Be1 O4 Zn3 (space group Pmn2$_{1}$) / HSE06 / theoretical energy band gap 3.47 eV
N2 Te3 Y4 (space group Pnnm) / HSE06 / theoretical energy band gap 0.88 eV
As1 I1 Zn2 (space group I$\bar{4}$2d), substitutional Li on the Zn site (LiZn) / the study of a defect (r2SCAN+rVV10, against HSE06's band edges, with one trapped carrier's self-interaction removed) / ΔE$_{f}$ of the defect at midgap under optimal growth conditions for its formation 1.12 eV
N1 S1 Zr2(0001) (space group P6$_{3}$/mmc) / PET-MAD / ΔE$_{ads}$ of undissociated H$_{2}$ (relaxed and computed with an ML potential) -0.17 eV
Co1 Sc1 Zr2 (space group Pnma) / r2SCAN / magnetic moment 0.00 μB per atom
Hf2 La1 N10 Ta2 Y3 (space group Pm) / r2SCAN / magnetic moment 0.00 μB per atom
Al4 Ca1 Co2 La1 (space group P2$_{1}$/m) / r2SCAN / magnetic moment 0.00 μB per atom
As15 Ga16 I1 (space group P3m1) / r2SCANh / magnetic moment 0.00 μB per atom
Au1 N2 Ta1 (space group P4$_{2}$/mcm) / r2SCAN / volume per atom 16.4 Å³/atom
In8 Ni1 Se7(11$\bar{2}$0) (space group R3m), non-spin-polarized / r2SCAN+rVV10 / surface energy per unit area 0.48 J/m2
Mg2 N2 Sr1 (space group P$\bar{3}$m1) / r2SCAN+rVV10 / volume per atom 14.2 Å³/atom
Cu3MoAsSe3 (space group Cm) / r2SCAN / crystal density 5.78 g/cm^3 / ΔE vs. competing phases 87 meV atom⁻¹ / E$_{coh}$ per atom 3.73 eV atom⁻¹
O6 Ru1 Sc1 Sr2 (space group P2$_{1}$/c) / r2SCAN / OER overpotential 0.86 V / ΔG_O* − ΔG_OH* 1.56 eV / OH adsorption free energy 0.17 eV / absolute difference between 1.6 eV and the free energy change of the OH-to-O step 0.04 eV
ordered Mg$_{0.8}$Zn$_{0.2}$O(31$\bar{2}$) (space group C2/m) / r2SCAN / VBM depth below vacuum 5.20 eV
Al11 Li1 Na10 O22(130) (space group Cm) / r2SCAN (remark: may be polar) / surface energy per unit area 1.44 J/m2
C1 I1 Y1 (space group C2/m) / rev-vdW-DF2 / ΔE$_{f}$ -0.95 eV atom⁻¹